DFT results

crystal; symmetry; system; method; remark; result; experimental value
Pd2Ni2TiHf3Ge4(110) surface; Cmm2, orthorhombic; without spin polarization; DFT-r2SCAN; may be polar; γ_surf 2.02 J/m²; -
WMo2Re; Fm-3m; -; DFT-r2SCAN; -; magnetic moment per atom 0.00 μB per atom; -
Ga2Ge2As; I41/amd; -; DFT-r2SCAN; -; bulk modulus 66 GPa; -
T′-phase lanthanum copper oxide; -; -; r²SCAN+U; -; "mass per unit volume 6.68 g/cm^3; E_hull (compound itself excluded from the hull) -20 meV/atom"; La2CuO4 (Cmce): density = 7.03 g/cm³ (single crystal, annealed in N2)
Si31C33; P3m1, trigonal; -; DFT-r2SCAN; -; bulk modulus 230 GPa; -
PdMn2O6; Pbcn, orthorhombic; -; HSE06, on the structure from r²SCAN+U; -; high-frequency dielectric constant (HSE06) 9.31; -
InTlF6; P1, triclinic; -; DFT-r2SCAN; -; enthalpy of formation -2.36 eV atom⁻¹; -
LaGeTaO6; P312, trigonal; -; DFT-HSE06; -; "calculated minimum direct band gap 5.12 eV; calculated band gap in the presence of spin-orbit coupling 5.07 eV"; -
SnAu2Li; Fm-3m, cubic; -; DFT-r2SCAN; -; magnetic moment per atom 0.00 μB per atom; -
NOF3; Cc; (001) surface; r²SCAN+rVV10; -; γ_surf 0.09 J/m²; -
Pd2Ta; Immm, orthorhombic; -; r²SCAN+rVV10; -; "rigidity modulus 82 GPa; Young's modulus of elasticity 221 GPa"; -
Sb2Te; P-3m1, trigonal; -; r²SCAN+rVV10; -; "average interband ε_2 from 800 to 2500 nm 17.9; volume-normalized absorption cross-section of a small spherical particle in water, averaged over λ = 700–1350 nm 2.7 μm² per μm³; volume-normalized absorption cross-section of a small spherical particle in water, averaged over λ = 400–700 nm 8.1 μm² per μm³"; -
GePH(11-20) surface; R3m, rhombohedral; -; r²SCAN+rVV10; -; γ_surf 0.80 J/m²; -
KZrS2; R-3m; (0001) surface; DFT-r2SCAN; -; γ_surf 0.54 J/m²; -
Bi3Sr6O; Cmc21, orthorhombic; -; r²SCAN+rVV10; -; enthalpy of formation -1.36 eV atom⁻¹; -
Nb4As3N(10-10) surface; P63/mmc, hexagonal; -; DFT-r2SCAN; -; vacuum work function 4.53 eV; -
In4Ag3AsS6; R3, rhombohedral; -; DFT-r2SCAN; -; "rigidity modulus 17 GPa; Young's modulus of elasticity 46 GPa"; -
Ga4Ru3Co; Im-3m, cubic; -; DFT-r2SCAN; -; bulk modulus 200 GPa; -
MgAl2GeO6; R3; -; r²SCAN+U; -; enthalpy of formation -2.89 eV atom⁻¹; -
manganese monoboride; I41/amd, tetragonal; -; DFT-r2SCAN; -; "rigidity modulus 199 GPa; Young's modulus of elasticity 472 GPa"; -
Ni8LaSr2CsP8; P4mm, tetragonal; -; DFT-r2SCAN; -; calculated energy gap 0.00 eV; -
Sn7TiO16(100) surface; Immm, orthorhombic; -; DFT-r2SCAN; -; γ_surf 1.25 J/m²; -
LaMn; Pm-3m; -; DFT-r2SCAN; -; "largest local moment 4.33 μ_B; magnetisation μ_0M 0.82 T; magnitude of the spin polarization at the Fermi level 16 %; energetic preference for ferromagnetism over the lowest-lying alternative ordering 21 meV per magnetic atom"; -
CuGaGe2P4; I-42m; -; DFT-HSE06; -; calculated minimum direct band gap 0.98 eV; -
Sn4As3Se(100) surface; I4/mmm, tetragonal; -; DFT-r2SCAN; -; vacuum work function 4.52 eV; -
PdK2C2; P-3m1, trigonal; -; DFT-r2SCAN; -; bulk modulus 38 GPa; -
Ba4Ga5AlO12Te; I-4; -; DFT-r2SCAN; -; "rigidity modulus 31 GPa; Young's modulus of elasticity 83 GPa"; -
Al4CoSi; I4/mcm, tetragonal; -; DFT-r2SCAN; -; "mass per unit volume 3.68 g/cm^3; E_hull (compound itself excluded from the hull) 78 meV/atom; cohesive energy 4.14 eV atom⁻¹; DOS(E_F) 0.36 per eV per atom"; -
ZnCu5Ge6O18; P2/m, monoclinic; -; DFT-HSE06; -; calculated minimum direct band gap 3.54 eV; -
ordered GeSb0.5As1.5; Pbam, orthorhombic; -; DFT-r2SCAN; -; mean atomic volume 26.5 Å3/atom; -
ReHfK2O6; Fm-3m, cubic; start: r²SCAN; G0W0 from r²SCAN; -; "Z(E_F) from r2SCAN-based G0W0 0.57; band narrowing at E_F from r2SCAN to G0W0 14 %; G0W0 occupied bandwidth (r2SCAN starting point) 0.48 eV"; -
W4B4Se11S; P-3m1, trigonal; -; r²SCAN+rVV10; -; "rigidity modulus 38 GPa; Young's modulus of elasticity 92 GPa"; -